Calculated properties

formula & space group & method & result & observed \\
\hline
Li3Au3Sn2 & R3m & r²SCAN & ρ 9.84 g/cm^3; formation energy with respect to competing phases 4 meV per atom; atomisation energy per atom 3.14 eV/atom; density of states at the Fermi level 0.23 per eV per atom & - \\
TiNbC$_{2}$ & R$\bar{3}$m, No. 166 & r²SCAN & ρ 6.39 g/cm^3; formation energy with respect to competing phases 7 meV per atom; atomisation energy per atom 7.42 eV/atom; density of states at the Fermi level 0.30 per eV per atom & - \\
Ti2NbAl5 & I4/mmm & r²SCAN & ρ 4.23 g/cm^3; formation energy with respect to competing phases 29 meV per atom; atomisation energy per atom 4.65 eV/atom; density of states at the Fermi level 0.61 per eV per atom & - \\
Mg$_{3}$Ga$_{2}$Se$_{6}$ & R3, No. 146 & r²SCAN & ρ 3.90 g/cm^3; formation energy with respect to competing phases 44 meV per atom; atomisation energy per atom 3.45 eV/atom & - \\
TbTiNi & P4/nmm, No. 129 & revTPSS & ρ 7.80 g/cm^3; density of states at the Fermi level 0.88 per eV per atom & - \\
RbLaS2 & R-3m & r2SCAN+rVV10 & ρ 3.95 g/cm^3; formation energy with respect to competing phases -144 meV per atom; atomisation energy per atom 4.99 eV/atom & - \\
calcium-ferrite-type CaGa$_{2}$O$_{4}$ & Pnma, No. 62 & r²SCAN & ρ 5.63 g/cm^3; formation energy with respect to competing phases 8 meV per atom; atomisation energy per atom 5.18 eV/atom & - \\
CaPtGa$_{4}$ & Cmcm, No. 63 & r²SCAN & ρ 7.71 g/cm^3; formation energy with respect to competing phases 35 meV per atom; atomisation energy per atom 3.80 eV/atom; density of states at the Fermi level 0.28 per eV per atom & - \\
cubic BaNbO$_{3}$ & - & r²SCAN & ρ 6.70 g/cm^3; formation energy with respect to competing phases -21 meV per atom; atomisation energy per atom 6.51 eV/atom & - \\
AgBC$_{4}$N$_{4}$ & P$\bar{4}$3m, No. 215 & r²SCAN & ρ 1.95 g/cm^3; formation energy with respect to competing phases 585 meV per atom; atomisation energy per atom 5.56 eV/atom & density 1.964 g/cm³ (cubic, X-ray density) \\
Zr$_{3}$TiN & C2/m, No. 12 & r²SCAN & ρ 6.04 g/cm^3; formation energy with respect to competing phases 76 meV per atom; atomisation energy per atom 6.09 eV/atom; density of states at the Fermi level 0.72 per eV per atom & - \\
Sr$_{2}$MgTeO$_{6}$ & C2/m, No. 12 & r²SCAN & ρ 5.65 g/cm^3; formation energy with respect to competing phases -64 meV per atom; atomisation energy per atom 5.01 eV/atom & - \\
BaY$_{2}$F$_{8}$ & C2/m, No. 12 & r²SCAN & ρ 5.04 g/cm^3; formation energy with respect to competing phases -6 meV per atom; atomisation energy per atom 6.01 eV/atom & density 4.97 g/cm³ (monoclinic, single crystal) \\
BaB$_{2}$S$_{4}$ & Cc, No. 9 & r2SCAN+rVV10 & ρ 3.25 g/cm^3; formation energy with respect to competing phases -21 meV per atom; atomisation energy per atom 5.04 eV/atom & - \\
SbTe$_{2}$ & P$\bar{3}$m1, No. 164 & r2SCAN+rVV10 & ρ 6.56 g/cm^3; formation energy with respect to competing phases 64 meV per atom; atomisation energy per atom 2.64 eV/atom; density of states at the Fermi level 0.68 per eV per atom & - \\
SrGa$_{2}$As$_{2}$O$_{7}$ & Pnma, No. 62 & r²SCAN & ρ 4.24 g/cm^3; formation energy with respect to competing phases 12 meV per atom; atomisation energy per atom 4.76 eV/atom & - \\
Y$_{3}$HfN$_{4}$ & Cmmm, No. 65 & r²SCAN & ρ 7.60 g/cm^3; formation energy with respect to competing phases 10 meV per atom; atomisation energy per atom 6.70 eV/atom; density of states at the Fermi level 0.14 per eV per atom & - \\
ordered Mg$_{0.75}$Zn$_{0.25}$Te & P$\bar{4}$3m, No. 215 & r²SCAN & ρ 4.15 g/cm^3; formation energy with respect to competing phases 15 meV per atom; atomisation energy per atom 2.88 eV/atom & - \\
TlIn$_{2}$GaTe$_{4}$ & I222, No. 23 & r²SCAN & ρ 6.46 g/cm^3; formation energy with respect to competing phases 57 meV per atom; atomisation energy per atom 2.77 eV/atom & - \\
Ni4Cu3Si & I4/mmm & r²SCAN & ρ 8.72 g/cm^3; formation energy with respect to competing phases 53 meV per atom; atomisation energy per atom 4.54 eV/atom; density of states at the Fermi level 0.39 per eV per atom & - \\
Hf2Te & P63/mmc & r²SCAN & ρ 11.41 g/cm^3; formation energy with respect to competing phases 85 meV per atom; atomisation energy per atom 5.49 eV/atom; density of states at the Fermi level 0.35 per eV per atom & - \\
Pu$_{6}$In$_{2}$C & Fm$\bar{3}$m, No. 225 & r²SCAN & ρ 12.52 g/cm^3; formation energy with respect to competing phases -36 meV per atom; atomisation energy per atom 3.98 eV/atom; density of states at the Fermi level 0.71 per eV per atom & - \\
Cd$_{2}$Ge$_{2}$As$_{3}$P & C2, No. 5 & r2SCAN+rVV10 & ρ 5.37 g/cm^3; formation energy with respect to competing phases 2 meV per atom; atomisation energy per atom 3.08 eV/atom & - \\
TiV3C4 & Pm-3m & r²SCAN & ρ 5.62 g/cm^3; formation energy with respect to competing phases 66 meV per atom; atomisation energy per atom 6.78 eV/atom; density of states at the Fermi level 0.49 per eV per atom & - \\
Ti$_{3}$C$_{2}$ MXene & P6$_{3}$/mmc, No. 194 & r²SCAN & ρ 4.52 g/cm^3; formation energy with respect to competing phases 89 meV per atom; atomisation energy per atom 6.66 eV/atom; density of states at the Fermi level 0.27 per eV per atom & - \\
In$_{5}$P$_{3}$S$_{3}$ & Pmm2, No. 25 & r2SCAN+rVV10 & ρ 4.39 g/cm^3; formation energy with respect to competing phases 42 meV per atom; atomisation energy per atom 3.51 eV/atom & - \\
ScSe$_{3}$ & Cmcm, No. 63 & r²SCAN & ρ 5.40 g/cm^3; formation energy with respect to competing phases 116 meV per atom; atomisation energy per atom 4.02 eV/atom; density of states at the Fermi level 0.16 per eV per atom & - \\
Ti$_{2}$WSi$_{6}$ & C222, No. 21 & GGA-PBEsol & ρ 6.09 g/cm^3; formation energy with respect to competing phases -14 meV per atom; density of states at the Fermi level 0.26 per eV per atom & - \\
Zr$_{3}$Te & I$\bar{4}$, No. 82 & r²SCAN & ρ 7.25 g/cm^3; formation energy with respect to competing phases -20 meV per atom; atomisation energy per atom 5.41 eV/atom; density of states at the Fermi level 0.70 per eV per atom & - \\
hexagonal Ni$_{3}$Sn & - & r²SCAN & ρ 9.77 g/cm^3; formation energy with respect to competing phases 8 meV per atom; atomisation energy per atom 4.43 eV/atom; density of states at the Fermi level 0.51 per eV per atom & - \\
Y2ZrN3 & P-3m1 & r²SCAN & ρ 6.33 g/cm^3; formation energy with respect to competing phases 6 meV per atom; atomisation energy per atom 6.69 eV/atom; density of states at the Fermi level 0.18 per eV per atom & - \\
YNiSi & Pnma, No. 62 & r²SCAN & ρ 5.73 g/cm^3; formation energy with respect to competing phases 9 meV per atom; atomisation energy per atom 5.31 eV/atom; density of states at the Fermi level 0.55 per eV per atom & - \\